| Compound | System | Functional | Remark | Result |
|---|---|---|---|---|
| hydroxylated α-cristobalite SiO$_2$(101) with 4.9 single silanols per nm² | reaction O-AlMe(OiPr)* + NH3 → O-Al(NH2)(OiPr)* + CH4 (co-reactant's ligand exchange; following O-H* + AlMe2(OiPr) → O-AlMe(OiPr)* + CH4; the grafted Al is bonded to one O and one OH of the surface), 1.63 nm² cell | transition-state theory on rev-vdW-DF2//r²SCAN+rVV10 | r2SCAN+rVV10 missed its lab check on barriers | log10[k(300 °C)/s⁻¹], starting from the adsorbed state 0.3; log10[k(400 °C)/s⁻¹], starting from the adsorbed state 2.2 |
| H-covered Si(001)-2×1, strained by −3.0% in its plane | reaction Ge (second layer) + Si (top layer) → Ge (top layer) + Si (second layer) (direct exchange between the top two layers; the two bonded atoms swap places directly, with no adatom or vacancy to help), 2.22 nm² cell | transition-state theory on RPBE//r²SCAN+rVV10 | not checked against measurements | log10 of the rate constant in s⁻¹ at 400 °C -7.9; log10 of the rate constant in s⁻¹ at 600 °C -2.8; log10 of the rate constant in s⁻¹ at 800 °C 0.4; log10 of the rate constant in s⁻¹ at 1000 °C 2.6 |
| otherwise clean Si(001)-2×1 | reaction AsH* → As* + H* (decomposition of an adsorbed fragment; the group's H moves to a surface Si atom that is three or more bonds from its site) bridging neighbouring atoms of two dimers in one row (Si and Si), 2.36 nm² cell | transition-state theory on rev-vdW-DF2//r²SCAN+rVV10 | r2SCAN+rVV10 missed its lab check on barriers; the path was followed in a higher electronic state; the reference surface relaxed to a lower form | log10 of the rate constant in s⁻¹ at 400 °C 5.6; log10 of the rate constant in s⁻¹ at 600 °C 7.4; log10 of the rate constant in s⁻¹ at 800 °C 8.5; log10 of the rate constant in s⁻¹ at 1000 °C 9.3 |